Computed values

At the r2SCAN+rVV10 with HSE06 band edges level, Pbcm PbO(100) on R-3m MgB9N(0001) shows an Ev(PbO) - Ev(MgB9N) of -1.25 eV and an Ec(PbO) - Ec(MgB9N) of -0.700 eV.

According to r2SCAN+rVV10 with HSE06 band edges, the P4_2/mnm MgF2(110)/Pnnm PtO2(110) heterointerface has an Ev(MgF2) - Ev(PtO2) of -3.40 eV and an Ec(MgF2) - Ec(PtO2) of 4.12 eV.

According to r2SCAN+rVV10 with HSE06 band edges, the Fm-3m NaBr(110)/P-42_1m AgYTe2(001) heterointerface, lattice match 2 has an Ev(NaBr) - Ev(AgYTe2) of -3.40 eV and an Ec(NaBr) - Ec(AgYTe2) of 0.505 eV.

According to r2SCAN+rVV10 with HSE06 band edges, the Fm-3m PbSe(100)/Pnnm In4Te3(010) heterointerface has an Ev(PbSe) - Ev(In4Te3) of -0.283 eV and an Ec(PbSe) - Ec(In4Te3) of -0.439 eV.